Crystal, Space group, Functional, Result
YPt2Si2, I4/mmm, r2SCAN, D_calc 10.39 g cm⁻³; cohesive energy 6.06 eV atom⁻¹; total density of states (TDOS) at EF 0.54 per eV per atom
Sr2CoAl6, Fm-3m, PBE, D_calc 3.60 g cm⁻³; cohesive energy 3.40 eV atom⁻¹; total density of states (TDOS) at EF 0.42 per eV per atom
Co₂(PO₄)F, "C2/m, #12", r2SCAN+U, formation energy from the elements -2.07 eV atom⁻¹
Li₂AlCrS₄, "P3̄m1, #164", PBE, calculated band gap Eg 1.34 eV
MoBrF₂, "Immm, #71", r2SCAN+rVV10, highest magnetic moment on any atom 1.25 Bohr magnetons; saturation magnetisation μ_0M_s 0.00 T; FM stabilisation energy against the most favourable competing order -264 meV per magnetic atom
TaRe, "Pm3̄m, #221", PBE, rigidity modulus 146.5 GPa; E-modulus 375 GPa
MgNiO₂, "Fd3̄m, #227", r2SCAN, volume per atom 9.2 Å³/atom
LiCoNbO₄, "P2₁2₁2₁, #19", r2SCAN+U, volume per atom 11.2 Å³/atom